DFT results

low-density amorphous InGaZnO4 (5.53 g/cm³), Ga atom (bonded to 4 O at 1.83 to 1.87 Å), non-defective cell, melt-quench realization 8 by DFT-r2SCAN (remark: such values missed their lab check; a learned potential made the glass) => C_Q(⁷¹Ga) -14.5 MHz, asymmetry η_Q of the quadrupole coupling tensor 0.84
amorphous form of Ga2O3, Ga atom (bonded to 4 O at 1.86 to 1.91 Å), non-defective cell, melt-quench realization 2 by LAK on r²SCAN geometries (remark: such values missed their lab check; a learned potential made the glass) => C_Q(⁷¹Ga) 8.3 MHz
amorphous mixed oxide of indium, gallium and zinc in the atomic proportions 1:3:2, Ga atom (bonded to 5 O at 1.86 to 2.05 Å), non-defective cell, melt-quench realization 2 by LAK on r²SCAN geometries (remark: such values missed their lab check; a learned potential made the glass) => C_Q(⁷¹Ga) 27.0 MHz